DFT results

| crystal | space group | case | theory | remark | result | observed |
|---|---|---|---|---|---|---|
| FeGeRuZr | No. 216 | - | r²SCAN | doubtful | effective mass of electrons 0.80 m0 | - |
| stannite Cu2ZnGeS4 | I-42m | -0.5% biaxial strain in the (001) plane | M05-2X | - | calculated band gap 4.49 eV | unstrained Cu2ZnGeS4 (stannite, I-42m): band gap = 2.25 eV (300 K, direct) |
| tribarium tungstate | No. 148 | - | r²SCAN | - | calculated band gap 3.44 eV | - |
| S₅Sb₄ | No. 4 | - | optB86b-vdW | - | calculated E_g^dir 1.544 eV | - |